{"formula": "trigonal ordered Sn0.3125Ge0.375Si0.3125", "sg": "P3m1, No. 156", "case": "neutral germanium-site vacancy (site 1 of 6), 64-atom cell, from the pure elements", "xc": "SevenNet-l3i5 (machine-learned potential)", "defect formation enthalpy ΔH_f [eV]": 2.73}
{"formula": "tetragonal Mg14InSn", "sg": "P4/mmm, No. 123", "case": "neutral magnesium-site vacancy (site 1 of 5), 32-atom cell, from the pure elements", "xc": "MACE-MPA-0 (machine-learned potential)", "defect formation enthalpy ΔH_f [eV]": 0.71}
{"formula": "monoclinic Ga4Al2N5P", "sg": "Cm, No. 8", "case": "neutral gallium-site vacancy (site 3 of 4), 36-atom cell, from the pure elements", "xc": "r2SCAN meta-GGA", "defect formation enthalpy ΔH_f [eV]": 4.81}
{"formula": "monoclinic Ga3Al5N7As", "sg": "Cm, No. 8", "case": "neutral nitrogen-site vacancy (site 1 of 7), 32-atom cell, from the pure elements", "xc": "HSE06 hybrid DFT", "remark": "doubtful: it includes the strain energy of another functional's geometry", "defect formation enthalpy ΔH_f [eV]": 5.27}
{"formula": "Sc3AsS2", "sg": "Immm", "case": "neutral As interstitial, 30-atom cell, from the pure elements", "xc": "r²SCAN+rVV10", "defect formation enthalpy ΔH_f [eV]": 3.99}
{"formula": "cubic Fr2ScInCl6", "sg": "Fm-3m, No. 225", "case": "neutral francium interstitial, 30-atom cell, from the pure elements", "xc": "r2SCAN meta-GGA", "defect formation enthalpy ΔH_f [eV]": 1.66}
{"formula": "trigonal Mg3ScZn8", "sg": "P3m1, No. 156", "case": "neutral zinc-site vacancy (site 3 of 4), 36-atom cell, from the pure elements", "xc": "r2SCAN meta-GGA", "remark": "doubtful", "defect formation enthalpy ΔH_f [eV]": 1.05}
{"formula": "Sr2CdO3", "sg": "Immm", "case": "neutral F interstitial, 30-atom cell, from the pure elements", "xc": "r²SCAN+D4", "defect formation enthalpy ΔH_f [eV]": -1.05}
{"formula": "tetragonal RbAgI2", "sg": "I-4m2, No. 119", "case": "neutral rubidium-site vacancy, 36-atom cell, from the pure elements", "xc": "r²SCAN+rVV10", "defect formation enthalpy ΔH_f [eV]": 3.95}
{"formula": "monoclinic ordered InP0.5As0.5", "sg": "Cm, No. 8", "case": "neutral arsenic-site vacancy (site 3 of 4), 32-atom cell, from the pure elements", "xc": "N12", "remark": "doubtful: it includes the strain energy of another functional's geometry", "defect formation enthalpy ΔH_f [eV]": 2.72}
{"formula": "Ta2Fe3Sn", "sg": "P63/mmc", "case": "neutral Sn vacancy, 36-atom cell, from the pure elements", "xc": "DFT (PBEsol)", "defect formation enthalpy ΔH_f [eV]": 2.27}
{"formula": "RuAgSn4", "sg": "Fmmm", "case": "neutral Ru interstitial, 24-atom cell, from the pure elements", "xc": "revTPSS", "remark": "doubtful: it includes the strain energy of another functional's geometry", "defect formation enthalpy ΔH_f [eV]": 0.41}
{"formula": "orthorhombic NbMoPt2Al4", "sg": "Pmm2, No. 25", "case": "neutral platinum-site vacancy (next to 6 Al, 2 Mo, 2 Nb and 2 Pt), 32-atom cell, from the pure elements", "xc": "HSE06 hybrid DFT", "remark": "doubtful: it includes the strain energy of another functional's geometry", "defect formation enthalpy ΔH_f [eV]": 1.47}
{"formula": "IrAl5", "sg": "I4/mcm", "case": "neutral Ir vacancy, 48-atom cell, Al-rich", "xc": "HSE06 hybrid DFT", "remark": "doubtful: it includes the strain energy of another functional's geometry", "defect formation enthalpy ΔH_f [eV]": 1.56}
{"formula": "rhombohedral Cd6S5Se", "sg": "R3, No. 146", "case": "neutral sulfur interstitial, 24-atom cell, from the pure elements", "xc": "r²SCAN+D3(BJ)-ATM", "defect formation enthalpy ΔH_f [eV]": 1.27}
{"formula": "orthorhombic Hg3ZnS2Se2", "sg": "Pmm2, No. 25", "case": "neutral zinc-site vacancy, 32-atom cell, from the pure elements", "xc": "HSE06 hybrid DFT", "remark": "doubtful: it includes the strain energy of another functional's geometry", "defect formation enthalpy ΔH_f [eV]": 4.06}
{"formula": "monoclinic CaMg8Al4", "sg": "C2/m, No. 12", "case": "neutral magnesium-site vacancy (12-fold site), 26-atom cell, from the pure elements", "xc": "r2SCAN meta-GGA", "defect formation enthalpy ΔH_f [eV]": 0.90}
{"formula": "triclinic Pt4S2Se3Te3", "sg": "P1, No. 1", "case": "neutral sulfur interstitial, 24-atom cell, from the pure elements", "xc": "rVV10", "defect formation enthalpy ΔH_f [eV]": 1.04}
{"formula": "cubic MoCo4Pt", "sg": "F-43m, No. 216", "case": "neutral platinum-site vacancy, 24-atom cell, from the pure elements", "xc": "r²SCAN-L", "remark": "doubtful: it includes the strain energy of another functional's geometry", "defect formation enthalpy ΔH_f [eV]": 2.79}
{"formula": "tetragonal Ta4Al5", "sg": "I4/mmm, No. 139", "case": "neutral aluminum-site vacancy (next to 8 Al and 4 Ta), 27-atom cell, Ta-rich", "xc": "HSE06 hybrid DFT", "remark": "doubtful: it includes the strain energy of another functional's geometry", "defect formation enthalpy ΔH_f [eV]": 1.37}
{"formula": "tetragonal La2AgZn4Ge3", "sg": "P-4m2, No. 115", "case": "neutral zinc-site vacancy (site 3 of 3), 30-atom cell, from the pure elements", "xc": "DFT (PBEsol)", "defect formation enthalpy ΔH_f [eV]": 0.60}
{"formula": "TiMoSi", "sg": "Pnma", "case": "neutral Mo-on-Ti antisite, 24-atom cell, from the pure elements", "xc": "r2SCAN meta-GGA", "defect formation enthalpy ΔH_f [eV]": 1.37}
{"formula": "hexagonal Ba3RuN3", "sg": "P63/m, No. 176", "case": "neutral nitrogen-site vacancy, 28-atom cell, from the pure elements", "xc": "SOGGA", "remark": "doubtful: it includes the strain energy of another functional's geometry", "defect formation enthalpy ΔH_f [eV]": 1.65}
{"formula": "tetragonal Au3Ag2", "sg": "P4/m, No. 83", "case": "neutral gold-site vacancy (next to 8 Ag and 4 Au), 30-atom cell, Au-rich", "xc": "r2SCAN meta-GGA", "defect formation enthalpy ΔH_f [eV]": 0.92}